formula; space group; system; theory; remark; formation energy [eV per atom]
MoS₂Se₂W; P6̄m2, No. 187; 4 + 4 superlattice; PET-OMat-S+D3(BJ) (machine-learned potential); -; -0.79
In3NPAs; P3m1; -; PBEsol; -; 0.06
WS2; -; sheet; LDA; -; -0.98
Ge₂Ni₂PdRuSi₂; Pm, No. 6; 1 + 1 superlattice; MACE-MPA-0 (machine-learned potential); -; -0.45
CuLaSn; P6₃/mmc, No. 194; -; PBE+D3; doubtful: it includes the strain energy of another functional's geometry; -0.53
AsNb₂P; Imm2, No. 44; -; PET-OMat-S (machine-learned potential); -; -0.82
cubic perovskite CsCdF3; Pm-3m; -; PBEsol; -; -2.46
GePdPtSi; Pm, No. 6; 2 + 2 superlattice; PET-MAD-S 1.6 (machine-learned potential); -; -0.51